First-principles data

[HSE] Se6Sn2Te, neutral Sn antisite on the Se site (Sn_{Se}) (next to 1 Sn and 2 Te) in a sheet, 27-atom cell (remark: doubtful): ionization potential = 5.98 eV
[r²SCAN+rVV10] Mn3ReO6 [P21/c], (010) surface, 5.2 Å film (remark: not the ground state): ionization potential = 4.79 eV
[HSE] LaSSeTl [R3m], (11-20) surface, 8.6 Å film: ionization potential = 4.86 eV
[HSE] BeAg2SnS4 [I-42m], (100) surface, 7.9 Å film: ionization potential = 5.84 eV
[HISS] Cs2PdTe2 [Immm], (100) surface, 8.1 Å film: ionization potential = 2.85 eV
[GGA-PBEsol] ordered InP0.5Sb0.5 [I-42d], (110) surface, 8.8 Å film: ionization potential = 4.90 eV
[r²SCAN] AgInSe3Sn [Cmcm], (010) surface, 13.4 Å film: ionization potential = 5.18 eV
[DFT-LDA] CdCu2S2SiTe2 [Fmm2], (110) surface, 14.4 Å film: ionization potential = 5.07 eV
[DFT-LDA] GaIn2PSb2 [I-4m2], (100) surface, 8.7 Å film: ionization potential = 4.66 eV
[HSE] LiBa2AgP2 [P-6m2], (11-20) surface, 8.9 Å film: ionization potential = 3.36 eV
[r²SCAN] HfPt2Se3Te3 [Cm], two-dimensional crystal, 2 layers: ionization potential = 4.80 eV
[r²SCAN] CdGaNO [Pca21], (010) surface, 13.8 Å film: ionization potential = 5.02 eV
[r²SCAN] MnFe2F8 [I-42m], (101) surface, 4.3 Å film (remark: not the ground state): ionization potential = 7.27 eV
[PBEsol+D3] MgHgS2 [Pmc21], (010) surface, 14.0 Å film: ionization potential = 6.31 eV
[r²SCAN+rVV10] CaF6Mn [C2/m], (010) surface, 5.7 Å film: ionization potential = 8.59 eV
[HISS] Ag2KPSe4 [I-42m], (100) surface, 3.4 Å film: ionization potential = 6.20 eV